First-principles data

With PBEsol, we obtain for orthorhombic MnCuP (Pnma) (with the lattice vectors of MnNiP) a calculated band gap of 0.00 eV.
With HSE06, we obtain for SnPbSeTe (R3m) (-2.4% uniaxial strain along [0001]) a calculated band gap of 0.34 eV.